Task: estimate the PBEsol result for ZrTi2SiO8 (Cmmm).
Answer: computed smallest direct gap 1.826 eV

Task: estimate the AM05 result for PbF4 (I41/amd).
Answer: computed smallest direct gap 1.719 eV

Q: What does WC give for Cs2TeCl4I2 (I4/mmm) (at p = 4.5 GPa)?
A: The computed smallest direct gap is 1.681 eV.

Task: estimate the HSE06 result for GeSi4C4Sn (I-4) (uniaxial strain ε = +1.5% along [001]).
Answer: computed smallest direct gap 1.784 eV

Q: What does PBE0-1/3+SOC give for Ag3Tl2BiO6 (C2/m) (under biaxial strain of +1.6% in the (100) plane)?
A: The computed smallest direct gap is 3.686 eV, the energy relative to the unstrained cell is 2.854 meV/atom and the mean in-plane stress, positive in tension is 1.729 GPa.

Task: estimate the DD-RSH-CAM result for ScIn2N3 (P3m1) (under biaxial strain of -1% in the (0001) plane).
Answer: computed smallest direct gap 1.630 eV

Task: estimate the HSE06 result for CaGeO3 (R-3).
Answer: computed smallest direct gap 6.203 eV

Task: estimate the BEEF-vdW result for TlBiTe2 (R3m).
Answer: computed smallest direct gap 0.713 eV